Computed values

Calculations on Mo(N(CH3)2)3 adsorbed on Mo(321) precovered with 7.2 C per nm² (A = 1.67 nm²) with rev-vdW-DF2 (remark: the surface itself rearranges) yield a shortest bond from adsorbate Mo to surface Mo of 2.85 Å, a shortest bond from adsorbate N to surface Mo of 2.13 Å, a longest Mo-N bond length within the adsorbate of 2.30 Å and a longest C-N bond length within the adsorbate of 1.48 Å.